{"compound": "Na2ZrSiO5", "space_group": "P21/c, monoclinic", "method": "r²SCAN shifted to the HSE06 gap", "refractive index nearly perpendicular to (100) at a wavelength of 589 nm": 1.74, "index of refraction at 589 nm for light polarized 3° from the c-axis": 1.75, "refractive index for 589 nm light polarised parallel to the b-axis": 1.77, "measured": "Na2ZrSiO5 (phase not stated): refractive index 1.79 (at 589 nm, greatest principal value)"}
{"compound": "Ra2FeWO6", "space_group": "I4/mmm", "method": "r²SCAN+U shifted to the HSE06 gap", "ordinary refractive index at 589 nm": 2.32, "index of refraction for c-polarized light (589 nm)": 2.27}